Computed values

Formula & Symmetry & Method & Formation energy [eV per atom] \\
\hline
Cd$_{2}$SF$_{2}$ & #9 & r2SCAN+D4 & -1.72 \\
Os$_{3}$Ir & #59 & r²SCAN & -0.01 \\